## Ti3CoNi2Si3 (#156)
MACE-MPA-0 (machine-learned potential) results
remark: without LO-TO splitting
highest zone-center phonon: 332 cm⁻¹

## Sn2Si5 (#160)
PET-OMat-S (machine-learned potential) results
remark: without LO-TO splitting
highest zone-center phonon: 468 cm⁻¹

## La2Pt5Si2 (P4/mmm)
PBEsol results
remark: without LO-TO splitting
highest zone-center phonon: 349 cm⁻¹

## KAsSeTe (R3m)
PET-MAD-S 1.6 (machine-learned potential) results
remark: without LO-TO splitting
highest zone-center phonon: 205 cm⁻¹

## C18Br6 (#43), external pressure of 4.5 GPa
r2SCAN+D3(BJ) results
remark: without LO-TO splitting
highest zone-center phonon: 2245 cm⁻¹

## FeMn2TiO6 (R3)
PBEsol results
remark: without LO-TO splitting
highest zone-center phonon: 616 cm⁻¹

## Ta2W3Sn (Cmmm)
PET-OMat-S (machine-learned potential) results
remark: without LO-TO splitting
highest zone-center phonon: 210 cm⁻¹

## NbMo2C2 (#166)
PBEsol results
remark: without LO-TO splitting
highest zone-center phonon: 660 cm⁻¹

## AgHg2GaTe4 (I-4)
MACE-MPA-0 (machine-learned potential) results
remark: without LO-TO splitting
highest zone-center phonon: 168 cm⁻¹

## Cu7Au (#187)
GFN1-xTB (tight binding) results
remark: without LO-TO splitting
highest zone-center phonon: 152 cm⁻¹

## C6H12N2S4 (#2), external pressure of 1 GPa
MACE-MPA-0+D3(BJ) (machine-learned potential) results
remark: doubtful: it relaxed to a cell whose proportions differ from the given one's by over 8%; without LO-TO splitting
highest zone-center phonon: 3192 cm⁻¹

## InBr (#63), (010) in-plane biaxial strain of -1.5%
LDA results
remark: without LO-TO splitting
highest zone-center phonon: 105 cm⁻¹

## Pt3Ni2Al (#65)
EAM (force field) results
remark: without LO-TO splitting
highest zone-center phonon: 291 cm⁻¹

## Sr2ScBiSn2O9 (#65)
MACE-MPA-0 (machine-learned potential) results
remark: without LO-TO splitting
highest zone-center phonon: 762 cm⁻¹

## Be2SnPbP4 (#82)
PET-OMAD-S (machine-learned potential) results
remark: without LO-TO splitting
highest zone-center phonon: 601 cm⁻¹

## Sn3Ni2 (P-3m1)
PET-OMat-S (machine-learned potential) results
remark: without LO-TO splitting
highest zone-center phonon: 168 cm⁻¹

## hexagonal Li3Sb (#194), (0001) in-plane biaxial strain of +2.4%
PBEsol results
remark: without LO-TO splitting
highest zone-center phonon: 424 cm⁻¹

## IrNi2Ge4 (#166)
PET-OMat-S (machine-learned potential) results
remark: without LO-TO splitting
highest zone-center phonon: 234 cm⁻¹

## PtCuAl3 (Imm2)
PET-OMat-S (machine-learned potential) results
remark: without LO-TO splitting
highest zone-center phonon: 399 cm⁻¹

## Ca4Ag4Bi3Sb (I4mm)
PET-OMAD-S (machine-learned potential) results
remark: without LO-TO splitting
highest zone-center phonon: 168 cm⁻¹

## Fe2Co3PtNi2 (#65)
LDA results
remark: without LO-TO splitting
highest zone-center phonon: 285 cm⁻¹

## MoFe2Pt (#119)
PBEsol results
remark: without LO-TO splitting
highest zone-center phonon: 244 cm⁻¹

## AgGa2S3I (#8)
PET-MAD-S 1.6 (machine-learned potential) results
remark: without LO-TO splitting
highest zone-center phonon: 355 cm⁻¹

## Fe6SnSi (R-3m)
SevenNet-l3i5 (machine-learned potential) results
remark: without LO-TO splitting
highest zone-center phonon: 341 cm⁻¹

## BaRuAs (#129)
rVV10 results
remark: without LO-TO splitting
highest zone-center phonon: 244 cm⁻¹

## Pt16BiAs (#12)
r2SCAN results
remark: without LO-TO splitting
highest zone-center phonon: 178 cm⁻¹

## Mg2Pb2S2TeSe (Pm)
PET-OMat-S (machine-learned potential) results
remark: without LO-TO splitting
highest zone-center phonon: 349 cm⁻¹

## YCuC (#131)
PBEsol results
remark: without LO-TO splitting
highest zone-center phonon: 756 cm⁻¹

## Ba2UCuS6 (#225)
PBEsol results
remark: without LO-TO splitting
highest zone-center phonon: 410 cm⁻¹

## InGaAlSb3 (#8), -3% uniaxial strain parallel to [001]
r2SCAN results
remark: without LO-TO splitting
highest zone-center phonon: 309 cm⁻¹

## TaCo3B2 (#191)
PBEsol results
remark: without LO-TO splitting
highest zone-center phonon: 748 cm⁻¹

## LiAgSc2Se4 (#82)
HISS results
remark: without LO-TO splitting
highest zone-center phonon: 312 cm⁻¹